Computed values

- face-centered cubic Mo: PW91 average DOS within approximately ±0.2 eV of the Fermi level 1.288 states/eV per atom, average Fermi velocity 5.304 10⁵ m/s
- HfRh3 (space group Pm-3m), at 8 GPa: DFT-LDA average DOS within approximately ±0.2 eV of the Fermi level 0.845 states/eV per atom, average Fermi velocity 4.468 10⁵ m/s
- BaGd (space group Pm-3m): r2SCAN meta-GGA (remark: doubtful) average DOS within approximately ±0.2 eV of the Fermi level 1.126 states/eV per atom, spin polarization near the Fermi level 10.49 %
- D022 TiAl₃, uniaxial [110] strain of -1.6%: WC average DOS within approximately ±0.2 eV of the Fermi level 0.425 states/eV per atom, average Fermi velocity 4.710 10⁵ m/s
- MgAg (space group No. 166): DFT (PBEsol) average DOS within approximately ±0.2 eV of the Fermi level 0.317 states/eV per atom, average Fermi velocity 11.17 10⁵ m/s
- rhombohedral Sb (space group No. 166), (0001) in-plane biaxial strain of +2%: DFT (PBE) (remark: doubtful) average DOS within approximately ±0.2 eV of the Fermi level 0.093 states/eV per atom
- FeTe, two-dimensional structure: WC (remark: doubtful) average DOS within approximately ±0.2 eV of the Fermi level 0.604 states/eV per atom, spin polarization near the Fermi level 49.30 %
- Ta₄B₃ (space group No. 160), same cell size and shape as Ta₄C₃: DFT (PBE) average DOS within approximately ±0.2 eV of the Fermi level 0.434 states/eV per atom
- AlMoN₂ (space group No. 164), pressurized to 6 GPa: DFT (PBEsol) average DOS within approximately ±0.2 eV of the Fermi level 0.270 states/eV per atom, average Fermi velocity 6.673 10⁵ m/s
- VMo4 (space group Fmmm): DFT (PBE) average DOS within approximately ±0.2 eV of the Fermi level 0.557 states/eV per atom
- Hf₃TiCN₃ (space group No. 99), +2% equibiaxial strain in (110), other strain components zero: DFT (PBE) average DOS within approximately ±0.2 eV of the Fermi level 0.334 states/eV per atom, elastic strain energy 16.88 meV/atom, half-trace of the in-plane stress tensor (compression negative) 11.16 GPa
- NbH₅ (space group No. 87): PBE+rVV10L average DOS within approximately ±0.2 eV of the Fermi level 0.303 states/eV per atom